* Me-amd adsorbed on Ru(10-15) precovered with 11.8 O per nm², 1.35 nm² cell, Me-amd: N,N'-dimethylacetamidinate: RPBE//rev-vdW-DF2 (remark: the same calculation in rev-vdW-DF2 missed its lab check on clean surfaces; the search may have missed a lower arrangement of the layer) formation energy (gas-phase references: CH4, NH3, H2) 5.41 eV, adsorption energy relative to that on the clean surface (positive = destabilized) 1.38 eV
* adsorbed HCOO on Rh(211) with preadsorbed CH2CHCH2 at 2.8 per nm², simulation cell of 1.07 nm² in the surface plane: rev-vdW-DF2 (remark: this method missed its lab check on clean surfaces) formation energy (gas-phase references: H2O, CH4, H2) 1.01 eV, adsorption energy relative to that on the clean surface (positive = destabilized) 0.31 eV